First-principles data

Crystal	Symmetry	Case	Method	Remark	Result
Ti2In5	P4/mbm	tin at the titanium position (SnTi), site fraction 1/8	GAM	-	mean density of states in a window of roughly ±0.4 eV centred on E_F 0.638 states/eV per atom
Nb3MnSe6	P6322	I substituting for Se, 1 in 24	HSE06	-	mean density of states in a window of roughly ±0.4 eV centred on E_F 0.269 states/eV per atom; spin polarization ratio near the Fermi energy 35.59 %; total spin magnetic moment of the cell 18.02 μB; maximum atom-resolved spin moment 4.504 μB
Ti2CrRh2CoAl2	P-4m2	ruthenium at the rhodium position (RuRh) (site 1 of 2), site fraction 1/8	HSE06	-	mean density of states in a window of roughly ±0.4 eV centred on E_F 0.206 states/eV per atom; total spin magnetic moment of the cell 19 μB; maximum atom-resolved spin moment 3.455 μB
Ag2Cu2Al	P3m1	-	r2SCAN	-	mean density of states in a window of roughly ±0.4 eV centred on E_F 0.279 states/eV per atom
Ni3C	R-3c	N substituting for C, 1 in 8	HSEsol	-	mean density of states in a window of roughly ±0.4 eV centred on E_F 0.345 states/eV per atom
AuCuSi	F-43m	cobalt at the copper position (CoCu), site fraction 1/8	PBEsol	-	mean density of states in a window of roughly ±0.4 eV centred on E_F 0.395 states/eV per atom
Ti2Ag	I4/mmm	palladium at the silver position (PdAg), site fraction 1/9	rev-vdW-DF2	-	mean density of states in a window of roughly ±0.4 eV centred on E_F 0.822 states/eV per atom
Ta5Mo	P-3m1	manganese at the molybdenum position (MnMo), site fraction 1/6	HSE06	-	mean density of states in a window of roughly ±0.4 eV centred on E_F 0.842 states/eV per atom
Mg2MnIr5B2	P4/mbm	-	HSE06	not the ground state	mean density of states in a window of roughly ±0.4 eV centred on E_F 0.240 states/eV per atom; spin polarization ratio near the Fermi energy 4.06 %; maximum atom-resolved spin moment 4.038 μB
rutile RuO2	-	rhenium at the ruthenium position (ReRu), site fraction 1/8	BLYP	-	mean density of states in a window of roughly ±0.4 eV centred on E_F 0.706 states/eV per atom; spin polarization ratio near the Fermi energy 0.17 %; total spin magnetic moment of the cell 0.622 μB; maximum atom-resolved spin moment 0.647 μB
BaIr	P6_3/mmc	-	r2SCAN+SOC	-	mean density of states in a window of roughly ±0.4 eV centred on E_F 1.133 states/eV per atom
Ba2PtSi	Amm2	Ge substituting for Si, 1 in 8	r2SCAN	-	mean density of states in a window of roughly ±0.4 eV centred on E_F 0.573 states/eV per atom
SrCaCu2O4	I4/mmm	-	LDA	-	mean density of states in a window of roughly ±0.4 eV centred on E_F 0.203 states/eV per atom
PdZn3	I4/mmm	neutral zinc antisite on the palladium site (ZnPd), supercell size: 36 atoms	HSE06	-	mean density of states in a window of roughly ±0.4 eV centred on E_F 0.165 states/eV per atom
W2Co3Cu2Ni	C2	-	LAK	-	mean density of states in a window of roughly ±0.4 eV centred on E_F 0.545 states/eV per atom
La6AgIn5	Cmmm	-	r2SCAN	-	mean density of states in a window of roughly ±0.4 eV centred on E_F 0.786 states/eV per atom
Mg3Pd4In2	P-3m1	Sn substituting for In, 1 in 8	HSE12s	-	mean density of states in a window of roughly ±0.4 eV centred on E_F 0.305 states/eV per atom
FeIr3	P4/mmm	-	HISS	-	mean density of states in a window of roughly ±0.4 eV centred on E_F 0.656 states/eV per atom; maximum atom-resolved spin moment 3.749 μB
SrRh2Sn2	P4/nmm	neutral strontium monovacancy (VSr), supercell size: 30 atoms	PBEsol	-	mean density of states in a window of roughly ±0.4 eV centred on E_F 0.541 states/eV per atom
Zr2Ti3Si4	P2_1/c	indium at the silicon position (InSi) (next to 1 Si, 5 Ti and 3 Zr), site fraction 1/16	HSE12	-	mean density of states in a window of roughly ±0.4 eV centred on E_F 0.421 states/eV per atom
Hf6PdIn2	P-62m	cadmium at the indium position (CdIn), site fraction 1/6	BEEF-vdW	-	mean density of states in a window of roughly ±0.4 eV centred on E_F 1.006 states/eV per atom
Fe2Co5NiPd4	Cm	-	r2SCAN	-	mean density of states in a window of roughly ±0.4 eV centred on E_F 0.728 states/eV per atom; spin polarization ratio near the Fermi energy -67.40 %; maximum atom-resolved spin moment 3.219 μB
TaRuCu2	I4/mmm	molybdenum at the ruthenium position (MoRu), site fraction 1/9	r2SCAN+rVV10	-	mean density of states in a window of roughly ±0.4 eV centred on E_F 0.414 states/eV per atom
TiVMoCo	P4mm	iron at the cobalt position (Fe_Co), site fraction 1/8	EV93	-	mean density of states in a window of roughly ±0.4 eV centred on E_F 0.906 states/eV per atom; spin polarization ratio near the Fermi energy 11.29 %; total spin magnetic moment of the cell 4.441 μB; maximum atom-resolved spin moment 1.219 μB
Fe4Co4Ni5	I4/m	neutral cobalt monovacancy (VCo), supercell size: 26 atoms	vdW-DF2	-	mean density of states in a window of roughly ±0.4 eV centred on E_F 1.030 states/eV per atom; spin polarization ratio near the Fermi energy -54.00 %; total spin magnetic moment of the cell 38.19 μB; maximum atom-resolved spin moment 2.686 μB
La2Zn4Al3Si	P-4m2	neutral aluminum monovacancy (VAl) (5-fold site), supercell size: 40 atoms	r2SCAN+D3(BJ)	-	mean density of states in a window of roughly ±0.4 eV centred on E_F 0.300 states/eV per atom
Ti2C	I4_1/amd	sodium at the titanium position (NaTi), site fraction 1/16	rev-vdW-DF2	-	mean density of states in a window of roughly ±0.4 eV centred on E_F 0.644 states/eV per atom
Mg2Si	Pnma	-	optB86b-vdW	-	mean density of states in a window of roughly ±0.4 eV centred on E_F 0.214 states/eV per atom
CaCu3O4	Cmmm	scandium at the calcium position (ScCa), site fraction 1/4	PBEsol	-	mean density of states in a window of roughly ±0.4 eV centred on E_F 0.360 states/eV per atom; spin polarization ratio near the Fermi energy -1.52 %; maximum atom-resolved spin moment 0.139 μB
BaPdAgSn2	Cmme	-	LDA	-	mean density of states in a window of roughly ±0.4 eV centred on E_F 0.495 states/eV per atom
ZrTiIr2Co2Zn2	P-4m2	scandium at the titanium position (ScTi), site fraction 1/4	MS1	doubtful: the average over energy may be far from the value at the Fermi level itself, and can even change the other way	mean density of states in a window of roughly ±0.4 eV centred on E_F 0.243 states/eV per atom
La8Rh5Co	I-4	Ru substituting for Rh (site 1 of 2), 1 in 10	HSE06	-	mean density of states in a window of roughly ±0.4 eV centred on E_F 0.460 states/eV per atom